{"formula": "ZrSeTe", "sg": "No. 186", "case": "atomically thin sheet, 2L", "xc": "optB86b-vdW", "work function [eV]": 5.04}
{"formula": "AgAl5", "sg": "P-3m1", "case": "(10-10) surface, 5.0 Å film", "xc": "LDA", "work function [eV]": 4.36}
{"formula": "CrNi5Zn4", "sg": "No. 123", "case": "(110) face, thickness t = 5.5 Å", "xc": "r²SCAN", "remark": "doubtful: the cells may be in different spin or electronic states, so their differences needn't come from the stated change", "work function [eV]": 4.58}
{"formula": "half-Heusler LiGaSi", "case": "(110) face, thickness t = 10.3 Å", "xc": "LDA", "work function [eV]": 4.39}
{"formula": "PdZn5", "sg": "No. 38", "case": "(010) face, thickness t = 8.4 Å", "xc": "vdW-DF3-opt1", "work function [eV]": 4.58}
{"formula": "Sc5SiS4", "sg": "No. 87", "case": "(110) face, thickness t = 17.5 Å", "xc": "HSE06", "work function [eV]": 2.53}
{"formula": "Nb2V2C3", "sg": "No. 12", "case": "(001) face, thickness t = 5.0 Å", "xc": "r²SCAN", "work function [eV]": 3.98}
{"formula": "HfNb2MoC4", "sg": "No. 12", "case": "(010) face, thickness t = 7.9 Å", "xc": "optPBE-vdW", "work function [eV]": 4.03}
{"formula": "PtAuBi2", "sg": "No. 166", "case": "(11-20) face, thickness t = 4.0 Å", "xc": "r²SCAN", "work function [eV]": 4.10}
{"formula": "Ba4Mg3Ag", "sg": "No. 123", "case": "(110) face, thickness t = 5.9 Å", "xc": "r²SCAN", "work function [eV]": 2.31}
{"formula": "GeSbTe3", "case": "point defect S(Te) (next to 1 Ge and 2 Sb) in a sheet, 4.17% S-doped", "xc": "HISS", "remark": "doubtful", "work function [eV]": 5.33}
{"formula": "Co4PtNi4", "sg": "No. 139", "case": "(110) face, thickness t = 10.6 Å", "xc": "PBEsol", "work function [eV]": 4.98}